DFT results

According to DFT (PBEsol), AgAsS$_{2}$ (R$\bar{3}$, rhombohedral) (-2% biaxial strain in the (0001) plane) has a strain normal to the (0001) plane of 4.200 %.